Relaxed structures from a DFT study of an ordered monolayer of the thiol C18H38S (R-SH → RS* + ½ H2, R = octadecyl) on bare Ta(110)

They can include metastable forms, forms that only their symmetry keeps from distorting, and reference structures, such as a clean host or a free molecule. Many lattices were held, and may come from another functional. Learned potentials proposed many of the starting structures, and made any amorphous part.

A slab (36 C, 74 H, 2 S and 20 Ta atoms), relaxed in rev-vdW-DF2 with the first 10 atoms held:
132
Lattice="-6.6556 2.6893 0 -0.9508 -5.3786 0 0 0 48" pbc="T T F"
Ta -2.852 -4.034 1
Ta -6.656 -1.345 1
Ta -3.803 -1.345 1
Ta -0.951 -1.345 1
Ta -4.754 1.345 1
Ta -4.754 -2.689 3.329
Ta -1.902 -2.689 3.329
Ta -5.705 0 3.329
Ta -2.852 0 3.329
Ta 0 0 3.329
Ta -2.835 -4.013 5.606
Ta -6.634 -1.338 5.645
Ta -4.774 1.306 5.611
Ta -3.785 -1.351 5.656
Ta -0.96 -1.342 5.695
Ta -4.819 -2.842 7.865
Ta -7.553 -2.601 7.936
Ta -2.73 0.119 7.941
Ta -1.946 -2.7 8.062
Ta -5.647 -0.113 8.091
S -3.826 -1.419 9.53
S -0.398 -1.551 9.683
C -3.811 -1.854 11.343
H -1.354 -4.384 11.385
H -4.286 -2.848 11.391
C -6.827 1.54 11.482
H -2.746 -1.963 11.603
H -5.733 1.586 11.602
H -1.897 0.144 11.786
H -5.597 -0.84 11.943
H -4.165 0.194 11.853
H -0.546 -2.021 12.046
C -0.807 0.144 11.969
C -4.518 -0.806 12.175
C -1.458 -5.082 13.467
H -7.016 -2.33 13.61
H -1.783 -2.947 13.702
C -4.29 -0.943 13.682
H -3.203 -0.944 13.888
H -3.214 -3.935 14.024
H -4.668 -1.92 14.042
H -0.817 -0.63 13.991
H -4.624 1.16 14.033
C -2.116 -3.895 14.168
H -6.048 0.155 14.317
C -4.951 0.192 14.465
C -1.787 -3.876 15.663
H -0.687 -3.866 15.792
H -2.05 -1.753 15.983
C -4.633 0.185 15.958
H -2.128 -4.828 16.119
H -3.535 0.193 16.097
H -5.854 -3.067 16.239
H -3.493 -2.715 16.322
C -2.392 -2.706 16.435
H -4.986 -0.763 16.412
H -6.344 1.354 16.594
C -5.242 1.367 16.71
C -2.028 -2.72 17.92
H -0.926 -2.731 18.028
H -2.253 -0.593 18.237
C -4.881 1.385 18.195
H -3.778 1.381 18.301
H -2.381 -3.667 18.375
H -6.062 -1.862 18.479
H -3.702 -1.532 18.611
C -2.598 -1.538 18.703
H -5.229 0.445 18.669
H -6.558 2.58 18.863
C -6.405 -2.802 18.956
C -2.21 -1.543 20.18
H -1.107 -1.563 20.271
C -6.015 -2.792 20.434
H -4.911 -2.808 20.52
H -2.409 0.588 20.483
H -2.564 -2.482 20.65
H -6.216 -0.659 20.729
H -3.863 -0.333 20.879
H -5.414 1.65 20.911
C -2.759 -0.35 20.959
H -1.013 -4.269 21.128
C -6.564 -1.596 21.208
C -2.355 -0.35 22.433
H -1.251 -0.376 22.512
H -3.486 -3.594 22.733
C -6.158 -1.593 22.681
H -5.054 -1.62 22.757
H -2.71 -1.284 22.911
H -6.337 0.54 22.983
H -3.992 0.875 23.142
H -6.512 -2.528 23.16
C -2.888 0.85 23.213
H -1.139 -3.058 23.391
C -6.69 -0.394 23.462
C -2.472 0.847 24.683
H -2.318 -4.565 24.752
C -6.272 -0.398 24.932
H -3.588 -2.398 24.993
H -5.168 -0.431 25
H -2.827 -0.087 25.162
H -6.437 1.736 25.245
H -5.048 -3.301 25.408
H -6.628 -1.332 25.411
C -3.943 -3.333 25.471
H -1.241 -1.856 25.658
C -6.792 0.801 25.722
C -3.516 -3.346 26.938
H -2.411 -3.381 26.998
C -6.364 0.785 27.189
H -5.26 0.752 27.248
H -3.679 -1.215 27.264
H -2.918 1.096 27.412
H -7.48 -2.463 27.525
C -4.03 -2.153 27.739
H -5.135 -2.12 27.685
H -6.716 -0.153 27.661
H -1.328 -0.681 27.939
C -0.224 -0.714 27.995
C -3.589 -2.174 29.202
H -2.486 -2.2 29.248
C -6.441 1.948 29.459
H -5.337 1.936 29.506
H -3.779 -0.032 29.557
H -3.93 -3.115 29.672
H -0.965 -3.985 29.833
H -6.771 0.998 29.92
H -5.212 -0.97 30.019
C -4.112 -0.984 30.003
C -1.276 -4.947 30.272
H -1.426 0.424 30.298
H -3.76 -1.009 31.046
H -0.914 -4.972 31.312

A slab (36 C, 74 H, 2 S and 20 Ta atoms), relaxed in rev-vdW-DF2 with the first 10 atoms held:
132
Lattice="6.6556 5.3786 0 -3.8032 2.6893 0 0 0 48" pbc="T T F"
Ta -1.902 1.345 1
Ta 0.951 1.345 1
Ta 0 4.034 1
Ta 2.852 4.034 1
Ta 1.902 6.723 1
Ta 0 0 3.329
Ta -0.951 2.689 3.329
Ta 1.902 2.689 3.329
Ta 0.951 5.379 3.329
Ta 3.803 5.379 3.329
Ta 0.927 1.312 5.609
Ta -1.904 1.351 5.632
Ta 2.858 4.024 5.627
Ta 0.026 4.056 5.599
Ta 1.909 6.725 5.699
Ta 1.838 2.599 7.895
Ta -0.886 2.772 7.898
Ta 0.94 5.331 7.98
Ta 3.812 5.364 7.981
Ta 0.007 0.054 8.066
S -2.05 1.564 9.638
S 3.021 3.765 9.675
H 0.19 4.772 11.066
C 3.551 3.061 11.323
C -1.623 1.263 11.429
H 5.54 5.664 11.413
H -0.885 2.04 11.686
H 1.562 2.367 11.735
H 4.336 3.724 11.722
H 3.007 6.069 11.908
C 2.369 2.909 12.265
C 3.837 6.639 12.37
H -3.181 2.294 12.514
H 1.965 3.907 12.521
H -0.748 3.816 13.286
C -1.058 4.847 13.545
H 4.527 4.973 13.563
C 4.2 6.018 13.724
H -0.171 5.323 14.01
H -1.578 1.165 14.149
H 0.713 1.66 14.099
H 2.154 5.589 14.289
C 1.61 2.113 14.568
C 3.062 6.032 14.746
H 1.322 3.148 14.838
H 2.8 7.078 14.997
H -1.591 2.98 15.572
C -1.836 4.028 15.836
H 3.648 4.215 15.761
C 3.407 5.264 16.023
H -0.91 4.451 16.274
H -0.073 0.954 16.447
H 4.335 5.684 16.462
H 1.366 4.884 16.634
C 0.861 1.354 16.89
C 2.302 5.279 17.078
H 0.636 2.401 17.172
H 2.081 6.324 17.37
H -2.378 2.192 17.86
H 2.864 3.417 18.029
C -2.594 3.241 18.143
C 2.651 4.463 18.324
H -1.654 3.633 18.579
H 3.595 4.849 18.76
H 5.824 5.575 18.767
H 0.614 4.098 18.958
C 0.113 0.575 19.207
C 1.56 4.476 19.394
H -0.092 1.622 19.503
H 1.354 5.521 19.699
H 3.513 6.772 20.146
H 2.117 2.602 20.325
C -3.346 2.44 20.446
C 1.912 3.647 20.629
H -2.399 2.815 20.883
H 2.86 4.023 21.064
H 5.074 4.777 21.077
H -0.124 3.288 21.27
C 6.022 5.149 21.515
C 0.826 3.66 21.705
H -0.833 0.815 21.82
H 0.625 4.704 22.013
H 2.768 5.959 22.439
H 1.382 1.781 22.625
C 2.566 7.004 22.746
C 1.179 2.825 22.935
H 3.515 7.376 23.183
H 2.127 3.198 23.37
H 4.333 3.953 23.384
H -0.856 2.461 23.577
C 5.282 4.327 23.819
C 0.094 2.834 24.011
H 5.08 5.371 24.128
H -0.107 3.877 24.323
H 2.04 5.139 24.738
H 0.659 0.955 24.927
C 1.835 6.182 25.048
C 0.451 1.997 25.239
H 2.784 6.558 25.48
H 1.398 2.373 25.674
H 3.61 3.115 25.701
H -1.579 1.614 25.887
C 0.754 6.188 26.128
C -0.632 1.999 26.317
H 4.349 4.541 26.435
H -0.844 3.041 26.624
H 1.348 4.32 27.046
H -0.039 0.131 27.239
C 1.129 5.36 27.357
C -0.262 1.171 27.547
H 2.074 5.752 27.781
H 0.68 1.564 27.977
H -0.885 4.939 28.027
H 4.377 6.124 28.208
C 0.056 5.35 28.444
C -1.341 1.162 28.628
H 3.626 3.7 28.743
H -1.579 2.202 28.92
H 0.705 3.51 29.369
H 2.164 7.398 29.57
C 0.457 4.542 29.678
C 5.71 5.741 29.87
H 1.39 4.964 30.097
H -0.02 0.794 30.295
H -1.557 4.083 30.374
H 3.693 5.272 30.552
C -0.618 4.512 30.762
C 4.625 5.713 30.944
H 2.959 2.838 31.127
H 4.388 6.729 31.297
H -0.307 3.906 31.626
H 4.934 5.117 31.816

A slab (36 C, 74 H, 2 S and 20 Ta atoms), relaxed in rev-vdW-DF2 with the first 10 atoms held:
132
Lattice="-6.6556 2.6893 0 -0.9508 -5.3786 0 0 0 48" pbc="T T F"
Ta -2.852 -4.034 1
Ta -6.656 -1.345 1
Ta -3.803 -1.345 1
Ta -0.951 -1.345 1
Ta -4.754 1.345 1
Ta -4.754 -2.689 3.329
Ta -1.902 -2.689 3.329
Ta -5.705 0 3.329
Ta -2.852 0 3.329
Ta 0 0 3.329
Ta -2.86 -4.071 5.601
Ta -0.95 -1.351 5.645
Ta -4.772 1.351 5.646
Ta -6.635 -1.317 5.654
Ta -3.791 -1.339 5.677
Ta -2.022 -2.809 7.857
Ta -4.744 -2.743 7.945
Ta -7.52 -2.61 8.042
Ta -2.824 0.022 7.973
Ta -5.618 0.101 8.017
S -1.234 -1.269 9.558
S -6.003 -1.627 9.81
H -4.143 -2.199 11.268
C -1.199 -1.257 11.401
H -2.054 -4.485 11.517
C -5.222 -2.082 11.463
H -5.645 -3.064 11.736
H -1.841 -2.094 11.722
H -6.812 1.191 11.653
H -2.698 0.226 11.903
C -1.612 0.059 12.037
H -5.138 -0.033 12.06
C -5.537 -0.984 12.466
H -6.634 -0.863 12.517
C -1.231 0.035 13.52
H -0.133 -0.079 13.602
H -2.21 -3.204 13.849
H -3.904 -1.266 13.882
C -5.006 -1.17 13.89
H -1.657 -0.871 13.995
C -2.618 -4.121 14.319
H -3.72 -4.02 14.275
H -5.395 -2.113 14.323
H -5.03 0.946 14.322
H -6.526 0.11 14.738
C -5.424 0.012 14.771
H -1.06 -4.292 15.809
C -2.163 -4.197 15.775
H -2.199 -2.072 16.172
C -4.974 -0.068 16.228
H -1.603 0.25 16.231
H -3.872 -0.154 16.275
H -5.989 -3.315 16.596
C -2.596 -3.005 16.622
H -3.698 -2.91 16.589
H -5.369 -0.997 16.686
H -6.531 1.218 17.011
C -5.428 1.134 17.058
H -1.034 -3.199 18.108
C -2.136 -3.101 18.075
H -2.533 -4.033 18.524
H -2.17 -0.977 18.475
C -4.984 1.071 18.52
H -3.881 0.984 18.565
H -5.99 -2.176 18.891
C -2.566 -1.909 18.926
H -3.669 -1.813 18.895
H -5.377 0.144 18.982
H -6.532 2.361 19.315
C -6.38 -3.105 19.352
H -1.002 -2.105 20.409
C -2.105 -2.004 20.378
H -4.819 -3.27 20.842
C -5.922 -3.177 20.809
H -2.502 -2.934 20.829
H -2.133 0.121 20.774
H -5.963 -1.048 21.193
C -2.529 -0.809 21.229
H -3.632 -0.711 21.203
H -5.364 1.274 21.27
H -7.455 -1.885 21.629
C -6.352 -1.978 21.653
H -0.958 -1.01 22.702
C -2.059 -0.903 22.679
H -3.025 -4.156 23.077
H -4.776 -2.161 23.124
C -5.879 -2.061 23.104
H -2.458 -1.831 23.134
H -5.902 0.065 23.502
C -2.471 0.293 23.533
H -3.573 0.398 23.517
H -6.271 -2.99 23.563
H -0.739 -3.455 23.949
C -6.292 -0.865 23.96
H -0.886 0.083 24.99
C -1.988 0.194 24.978
H -2.94 -3.062 25.39
H -4.701 -1.068 25.413
C -5.803 -0.962 25.405
H -2.385 -0.735 25.433
C -3.337 -3.992 25.844
H -4.439 -3.883 25.84
H -5.808 1.161 25.824
H -6.196 -1.893 25.861
H -0.648 -2.353 26.272
C -6.202 0.229 26.275
H -1.738 -4.22 27.283
C -2.839 -4.106 27.284
H -2.833 -1.986 27.714
H -4.604 0.001 27.716
C -5.706 0.11 27.716
H -2.284 0.341 27.734
C -3.226 -2.92 28.164
H -4.328 -2.808 28.172
H -6.099 -0.826 28.16
H -5.7 2.227 28.168
H -0.543 -1.287 28.606
C -6.098 1.29 28.605
H -1.616 -3.156 29.584
C -2.715 -3.042 29.599
H -3.106 -3.975 30.045
H -4.496 1.051 30.034
C -5.597 1.151 30.043
H -2.709 -0.912 30.057
H -6.584 -2.104 30.538
C -3.103 -1.854 30.475
H -4.198 -1.751 30.54
H -5.981 0.206 30.471
C -6.002 2.317 30.942
H -0.443 -0.294 31.023
H -2.712 -1.955 31.5
H -5.597 2.206 31.959

A slab (18 C, 37 H, 1 S and 12 Ta atoms), relaxed in rev-vdW-DF2 with the first 6 atoms held:
68
Lattice="4.754 2.6893 0 -3.8032 2.6893 0 0 0 48" pbc="T T F"
Ta -1.902 1.345 1
Ta 0.951 1.345 1
Ta 0 4.034 1
Ta 0 0 3.329
Ta -0.951 2.689 3.329
Ta 1.902 2.689 3.329
Ta 0.975 1.382 5.635
Ta 2.825 3.999 5.636
Ta 0 4.034 5.675
Ta 0.067 0.099 7.904
Ta -1.021 2.595 7.91
Ta 1.908 2.686 8.081
S 0.071 3.987 9.561
H 0.203 0.565 11.365
C -0.063 4.174 11.407
H 2.756 1.956 11.569
H -0.089 3.151 11.822
H 2.032 4.486 11.841
C 1.069 5.018 11.969
H 1.142 1.757 13.418
C 4.641 2.682 13.441
H 3.678 3.223 13.535
C 1.003 0.85 14.04
H -1.84 2.988 13.986
H 0.722 4.446 14.04
C 0.732 1.269 15.485
H -0.225 1.825 15.529
H 2.004 3.021 15.456
H 0.582 0.366 16.11
C 1.843 2.128 16.092
H -1.005 4.256 16.066
H -1.925 1.634 17.49
C 1.553 2.574 17.525
H 0.598 3.137 17.547
H 3.615 2.87 18.115
C 2.661 3.435 18.131
H 1.388 1.682 18.162
H -1.109 2.95 19.52
C 2.366 3.892 19.56
H 1.412 4.457 19.575
H -0.327 1.498 20.153
C -1.28 2.065 20.165
H 2.197 3.005 20.202
C -1.577 2.527 21.591
H -2.53 3.093 21.603
H -0.297 4.275 21.552
H -1.748 1.642 22.235
H 0.484 2.823 22.185
C -0.469 3.39 22.197
H 2.082 1.726 23.634
H 4.312 2.912 23.593
C -0.768 3.851 23.623
H 1.292 4.148 24.219
C 0.339 4.713 24.232
H -0.939 2.964 24.266
H 0.355 1.541 25.653
C 3.839 2.475 25.66
H 2.886 3.04 25.673
C 0.189 0.643 26.281
H -2.658 2.772 26.259
H -0.137 4.273 26.295
C -0.11 1.076 27.717
H -1.066 1.633 27.736
H 1.169 2.847 27.728
C 0.999 1.935 28.325
H 4.483 2.867 28.341
H 1.954 1.384 28.359
H 0.755 2.246 29.353

A slab (18 C, 37 H, 1 S and 12 Ta atoms), relaxed in rev-vdW-DF2 with the first 6 atoms held:
68
Lattice="4.754 2.6893 0 -3.8032 2.6893 0 0 0 48" pbc="T T F"
Ta -1.902 1.345 1
Ta 0.951 1.345 1
Ta 0 4.034 1
Ta 0 0 3.329
Ta -0.951 2.689 3.329
Ta 1.902 2.689 3.329
Ta -1.876 1.383 5.635
Ta -0.026 3.999 5.636
Ta 0.948 1.346 5.677
Ta 1.969 2.788 7.903
Ta 0.881 5.285 7.911
Ta -0.959 2.698 8.083
S 0.878 1.402 9.561
C 1.079 1.355 11.41
H 2.315 3.113 11.359
H -1.945 3.284 11.588
H 0.123 0.983 11.816
H 0.644 3.431 11.831
C 1.477 2.713 11.964
H -1.623 1.709 13.405
C 1.888 2.627 13.436
H 2.722 1.904 13.535
H 1.057 2.209 14.038
C 2.319 3.97 14.026
H 1.479 4.69 13.962
H -0.73 2.958 15.443
H 3.64 3.147 15.527
C 2.796 3.863 15.475
H -2.371 3.223 16.041
C -1.523 2.511 16.076
H 1.992 3.424 16.097
H -0.164 1.683 17.544
C -1.015 2.393 17.513
H 0.203 4.183 17.48
H 2.37 1.747 18.094
H -1.804 1.941 18.146
C -0.581 3.728 18.118
H -3.598 2.711 19.514
C -0.06 3.607 19.549
H 0.793 2.899 19.571
H 3.325 2.959 20.138
H -0.843 3.151 20.188
C 0.376 4.942 20.155
H 1.166 1.235 21.55
H 1.758 4.112 21.6
C 0.904 4.818 21.584
C 0.388 0.773 22.192
H -0.467 1.478 22.179
H 0.125 4.359 22.224
C 0.92 0.646 23.619
H 2.135 2.44 23.592
H -2.029 2.63 23.632
C 1.356 1.978 24.231
H 0.501 2.684 24.219
H 0.142 0.185 24.26
C 1.882 1.844 25.659
H 3.106 3.632 25.65
H -1.067 3.827 25.671
H 1.102 1.38 26.294
C 2.317 3.172 26.279
H 1.467 3.883 26.258
H -0.685 2.146 27.718
H 3.672 2.322 27.733
C 2.828 3.038 27.714
C -1.485 1.682 28.319
H 2.037 2.587 28.342
H -2.324 2.397 28.355
H -1.106 1.558 29.345

A slab (18 C, 37 H, 1 S and 12 Ta atoms), relaxed in rev-vdW-DF2 with the first 6 atoms held:
68
Lattice="4.754 2.6893 0 -3.8032 2.6893 0 0 0 48" pbc="T T F"
Ta -1.902 1.345 1
Ta 0.951 1.345 1
Ta 0 4.034 1
Ta 0 0 3.329
Ta -0.951 2.689 3.329
Ta 1.902 2.689 3.329
Ta 0.974 1.381 5.635
Ta 2.824 3.999 5.634
Ta -0.003 4.034 5.676
Ta 0.065 0.099 7.909
Ta -1.025 2.592 7.905
Ta 1.893 2.691 8.079
S -0.022 4.041 9.562
H 2.877 3.445 11.314
C -0.234 4.097 11.408
H -1.194 3.585 11.585
H -0.191 0.597 11.798
H 0.58 3.488 11.838
C 3.562 2.833 11.935
H -2.311 2.25 13.348
C 3.135 2.889 13.404
H 2.13 2.432 13.507
H -0.643 2.069 13.906
C -1.653 1.617 13.976
H 3.811 2.261 14.017
H 0.973 1.025 15.378
C -2.136 1.664 15.425
H 1.609 3.897 15.488
C -2.183 3.075 16.011
H -1.172 3.528 15.96
H 3.272 3.716 16.052
H 0.427 2.476 17.412
H -3.695 2.659 17.502
C -2.685 3.113 17.453
C 1.07 1.832 18.045
H 2.081 2.285 18
H -2.039 2.471 18.084
H -0.128 3.92 19.448
H -0.449 1.414 19.529
C 0.562 1.867 19.485
H 1.525 3.725 20.039
H 1.205 1.223 20.117
C 0.514 3.274 20.081
H 3.12 2.67 21.49
C 0.003 3.305 21.52
H -1.009 2.854 21.562
C -0.043 4.71 22.12
H 0.97 5.16 22.081
H 0.643 2.658 22.151
H 2.573 4.105 23.545
H 2.236 1.6 23.6
C 3.25 2.047 23.56
H -0.528 1.204 24.131
C 3.211 3.449 24.169
H 0.085 4.083 24.187
H -2.704 2.843 25.619
H 1.684 3.031 25.646
C 2.703 3.467 25.61
C -2.072 2.172 26.234
H -1.052 2.606 26.195
H 3.334 2.799 26.228
H 0.614 1.593 27.716
C -2.572 2.188 27.679
H 1.158 4.459 27.713
C 1.242 0.896 28.297
H 2.263 1.312 28.314
H -1.949 1.507 28.287
H 0.867 0.888 29.332

A slab (36 C, 74 H, 2 S and 28 Ta atoms), relaxed in rev-vdW-DF2 with the first 14 atoms held:
140
Lattice="-9.5081 2.6893 0 -0.9508 -5.3786 0 0 0 48" pbc="T T F"
Ta -2.852 -4.034 1
Ta -9.508 -1.345 1
Ta -6.656 -1.345 1
Ta -3.803 -1.345 1
Ta -0.951 -1.345 1
Ta -7.606 1.345 1
Ta -4.754 1.345 1
Ta -7.606 -2.689 3.329
Ta -4.754 -2.689 3.329
Ta -1.902 -2.689 3.329
Ta -8.557 0 3.329
Ta -5.705 0 3.329
Ta -2.852 0 3.329
Ta 0 0 3.329
Ta -2.838 -4.006 5.64
Ta -0.971 -1.376 5.633
Ta -4.766 1.309 5.609
Ta -7.596 1.378 5.611
Ta -9.504 -1.344 5.662
Ta -6.654 -1.344 5.695
Ta -3.808 -1.342 5.663
Ta -4.888 -2.815 7.897
Ta -0.083 -0.109 7.898
Ta -8.412 0.126 7.918
Ta -2.777 0.106 7.935
Ta -7.68 -2.707 7.966
Ta -5.633 0.018 7.982
Ta -1.907 -2.679 8.077
S -3.839 -1.385 9.538
S -9.551 -1.302 9.514
H -7.544 1.915 10.861
H -3.197 -3.5 11.201
C -9.508 -1.621 11.346
C -4.051 -1.542 11.389
H -5.129 -1.745 11.504
H -1.034 -4.605 11.576
C -8.527 -2.731 11.695
H -7.502 -2.325 11.785
H -9.285 -0.658 11.833
H -3.819 -0.553 11.818
C -3.193 -2.671 11.938
H -2.144 -2.329 12.017
H -7.002 0.056 12.437
H -9.022 1.529 12.832
H -1.804 0.239 12.955
C -7.989 1.907 12.968
H -4.73 -3.556 13.174
C -3.681 -3.218 13.286
C -7.073 0.733 13.311
H -6.043 1.102 13.49
C -2.82 -4.387 13.767
H -8.987 -2.774 13.827
H -1.782 -4.035 13.931
H -3.696 -2.418 14.051
H -6.589 -1.921 14.086
H -8.59 -0.41 14.343
C -7.563 -0.039 14.535
H -1.398 -1.586 14.607
C -6.671 -1.213 14.934
H -3.405 -0.065 14.865
C -2.372 0.299 15.033
H -5.642 -0.846 15.121
H -7.655 0.656 15.392
C -1.48 -0.872 15.451
H -0.451 -0.502 15.628
H -6.205 -3.837 15.743
H -3.39 -4.349 15.861
H -8.208 -2.316 15.985
C -7.178 -1.952 16.171
H -0.97 -3.485 16.251
H -2.996 -1.995 16.513
C -6.295 -3.127 16.587
C -1.97 -1.615 16.693
H -5.267 -2.76 16.782
H -7.263 -1.239 17.014
C -1.064 -2.778 17.099
H -9.548 0.293 17.285
H -4.87 -0.366 17.396
H -2.058 -0.905 17.538
H -6.885 1.142 17.626
C -5.858 1.512 17.821
H -10.054 -2.707 17.904
H -2.579 -3.915 18.146
C -4.971 0.342 18.242
C -1.557 -3.53 18.335
H -3.946 0.715 18.444
H -6.905 -3.154 18.664
C -10.159 -1.999 18.75
H -9.138 -1.616 18.948
H -4.485 -2.276 19.053
H -1.656 -2.821 19.18
H -6.511 -0.78 19.267
C -5.489 -0.404 19.47
H -8.699 0.761 19.567
H -1.227 -0.447 19.778
C -4.596 -1.568 19.897
C -0.208 -0.061 19.98
H -3.576 -1.189 20.108
H -5.595 0.306 20.314
C -8.815 1.471 20.409
H -7.797 1.855 20.62
H -4.102 -4.184 20.721
H -1.27 -4.73 20.823
H -6.138 -2.699 20.91
C -5.12 -2.315 21.123
H -8.315 -1.144 21.247
H -0.847 -2.353 21.421
C -4.225 -3.474 21.562
C -9.339 0.725 21.636
H -3.209 -3.088 21.781
H -5.239 -1.604 21.963
C -8.443 -0.43 22.083
H -7.429 -0.042 22.305
H -2.776 -0.706 22.398
H -9.463 1.438 22.473
H -4.821 0.771 22.563
C -4.758 -4.22 22.785
H -7.954 -3.041 22.943
H -9.995 -1.561 23.078
C -2.912 0.005 23.236
C -8.983 -1.17 23.307
H -1.901 0.395 23.467
H -4.887 -3.508 23.623
C -8.093 -2.321 23.773
H -7.082 -1.933 24.008
H -2.385 -2.612 24.084
H -9.118 -0.454 24.139
H -4.46 -1.137 24.221
C -3.452 -0.745 24.454
H -6.64 0.442 24.663
H -8.703 1.93 24.752
C -2.543 -1.889 24.901
C -8.648 -3.055 24.994
H -1.552 -1.511 25.202
H -3.591 -0.032 25.288
C -6.797 1.182 25.466
H -2.966 -2.438 25.757
H -8.795 -2.331 25.816
H -5.804 1.56 25.762
H -7.226 0.654 26.331

A slab (36 C, 74 H, 2 S and 28 Ta atoms), relaxed in rev-vdW-DF2 with the first 14 atoms held:
140
Lattice="0 8.0679 0 -6.6556 2.6893 0 0 0 48" pbc="T T F"
Ta -1.902 1.345 1
Ta -5.705 4.034 1
Ta -2.852 4.034 1
Ta 0 4.034 1
Ta -3.803 6.723 1
Ta -0.951 6.723 1
Ta -4.754 9.412 1
Ta 0 0 3.329
Ta -3.803 2.689 3.329
Ta -0.951 2.689 3.329
Ta -4.754 5.379 3.329
Ta -1.902 5.379 3.329
Ta -5.705 8.068 3.329
Ta -2.852 8.068 3.329
Ta -1.876 1.377 5.608
Ta -5.707 4.01 5.626
Ta -3.799 6.741 5.625
Ta -0.97 6.693 5.613
Ta -2.856 4.051 5.685
Ta -6.651 6.704 5.693
Ta -4.753 9.406 5.674
Ta -0.062 7.878 7.895
Ta -2.765 8.254 7.879
Ta -3.797 2.735 7.963
Ta -0.985 2.697 8.028
Ta -4.75 5.353 7.962
Ta -1.885 5.391 7.997
Ta -5.712 8.008 7.987
S -5.999 4.068 9.587
S -3.652 6.793 9.578
H -1.125 6.721 10.963
H -3.659 3.73 11.112
H -1.819 5.116 11.157
H -4.495 2.191 11.286
C -5.776 3.913 11.423
C -3.23 6.73 11.396
C -1.842 6.142 11.578
C -4.453 3.221 11.695
H -3.295 7.776 11.737
H -6.65 3.35 11.794
H -5.819 4.94 11.824
H -4.018 6.14 11.89
H -5.916 8.78 12.562
H -1.934 3.132 12.743
H -6.63 7.177 12.762
H -2.663 1.541 12.954
C -1.375 6.117 13.034
C -4.052 3.188 13.169
C -6.631 8.203 13.183
C -2.665 2.573 13.359
H -1.376 7.147 13.443
H -4.055 4.218 13.58
H -2.091 5.545 13.655
H -4.8 2.625 13.761
H -4.028 8.129 14.2
H -0.082 2.537 14.391
H -4.749 6.529 14.399
H -0.789 0.93 14.588
C -6.15 8.164 14.632
C -2.205 2.552 14.813
C -4.757 7.56 14.808
C -0.809 1.961 14.997
H -6.155 9.193 15.045
H -2.221 3.585 15.217
H -0.221 4.906 15.245
H -2.931 1.981 15.424
H -2.167 7.491 15.846
H -4.882 4.591 16.046
H -2.891 5.893 16.048
H -5.604 2.992 16.244
C -4.292 7.529 16.264
C -0.353 1.935 16.453
C -2.9 6.925 16.453
C -5.618 4.024 16.649
H -4.302 8.56 16.671
H -0.368 2.967 16.859
H -5.024 6.962 16.872
H -1.087 1.368 17.059
H -0.317 6.851 17.494
H -3.045 3.955 17.706
H -1.047 5.256 17.693
H -3.775 2.359 17.903
C -2.442 6.897 17.91
C -5.171 4 18.108
C -1.053 6.287 18.1
C -3.785 3.392 18.308
H -2.448 7.929 18.315
H -5.182 5.032 18.513
H -3.178 6.335 18.517
H -5.911 3.436 18.71
H -5.125 8.889 19.146
H -5.863 7.297 19.347
H -1.212 3.308 19.368
H -1.951 1.717 19.57
C -0.596 6.256 19.558
C -3.339 3.364 19.768
C -5.865 8.33 19.751
C -1.955 2.751 19.97
H -0.598 7.288 19.964
H -3.345 4.397 20.171
H -1.334 5.696 20.163
H -4.082 2.805 20.37
H -3.287 8.232 20.808
H -6.041 5.344 21.043
H -4.034 6.645 21.018
H -0.136 1.07 21.247
C -5.414 8.301 21.211
C -1.514 2.727 21.433
C -4.032 7.68 21.415
C -0.135 2.105 21.644
H -5.415 9.334 21.612
H -1.516 3.762 21.83
H -6.158 7.746 21.814
H -2.264 2.175 22.033
H -1.456 7.569 22.468
H -4.226 4.664 22.722
H -2.215 5.991 22.693
H -5.001 3.094 22.943
C -3.582 7.659 22.875
C -6.355 4.773 23.108
C -2.204 7.029 23.081
C -4.985 4.133 23.328
H -3.574 8.694 23.269
H -6.343 5.809 23.5
H -4.331 7.113 23.482
H -0.457 1.545 23.709
H -6.261 9.564 24.154
H -2.411 3.92 24.394
H -0.403 5.304 24.387
C -1.75 7.013 24.541
H -3.237 2.381 24.721
C -0.386 6.352 24.732
C -4.548 4.12 24.793
H -1.721 8.05 24.925
C -3.195 3.445 25.008
H -4.511 5.161 25.166
H -2.507 6.487 25.151
H -5.32 3.61 25.398
H -0.079 6.349 25.79
H -2.875 3.494 26.061
